RPBE gives the (010) surface plane of SrCoO2 (Cmcm) (slab: large) an Ead of O using RPBE of 0.98 eV.

RPBE gives the (10-12) surface plane of Zr2TiC3 (P-3m1) an Ead of O using RPBE of -0.25 eV.

RPBE predicts that the (001) surface plane of Ba3Ni2O6 (I4/mmm) has an Ead of O using RPBE of 2.484 eV, an adsorption energy of OOH calculated with the RPBE functional of 3.59 eV and a RPBE adsorption energy of O relative to that of OOH of -1.11 eV.

RPBE gives the (001) surface plane of ScTaGe (I4/mmm) (slab: large) an Ead of O using RPBE of -1.092 eV.